| formula | symmetry | system | theory | remark | isotropic hyperfine parameter a for ¹⁷O [MHz] | b(¹⁷O) in A∥ = a + 2b [MHz] | oxygen-17 quadrupole coupling constant (QCC) [MHz] | spin density integrated over the atom's Voronoi cell [electrons] |
|---|---|---|---|---|---|---|---|---|
| rutile titania | P4₂/mnm | W substituting for Ti, charge +1, spin 1/2, about D2h symmetry, nucleus: O with 3 Ti at 1.94 to 1.99 Å, 3.49 Å from the atom with the most spin, mean of 4 alike | DD-PBE0 on HSE06 geometries | - | -0.64 | -0.18 | 1.40 | 0.000 |
| quartz (silicon dioxide) | P3₂21 | N substituting for O next to B substituting for Si, charge 0, spin 1, about C1 symmetry, nucleus: O with 2 Si at 1.59 to 1.62 Å, 2.73 Å from the atom with the most spin | DD-PBE0 on HSE06 geometries | the ground state is unsure; HSE06, which gave the structure, may spread the hole too far | -1.28 | -2.15 | -5.53 | 0.023 |